{"formula": "beta-Si3N4", "sg": "P63/m", "case": "Ag on Si's site, charge 0, spin 3/2, about Cs symmetry, nucleus: Ag with 4 N at 1.97 to 2.05 Å, part of the defect, 1.97 Å from the atom with the most spin", "xc": "hybrid DFT (HSE06)", "remark": "transition-metal guests' couplings missed their lab check; the orbital term is left out, and may be large", "silver-107 anisotropic hyperfine interaction parameter b (with A∥ = a + 2b) [MHz]": -6.18}
{"formula": "cubic carbon", "sg": "No. 227", "case": "Ag substitutional, charge 0, spin 3/2, about Td symmetry, nucleus: Ag with 12 C at 1.90 to 2.58 Å, part of the defect and with the most spin", "xc": "hybrid DFT (HSE06)", "remark": "transition-metal guests' couplings missed their lab check; the orbital term is left out, and may be large", "silver-107 anisotropic hyperfine interaction parameter b (with A∥ = a + 2b) [MHz]": 0.00}